Computed values

Hf1 S1 Te1, free-standing 2D crystal, +1% biaxial strain in its plane by PBE -> electron affinity 4.60 eV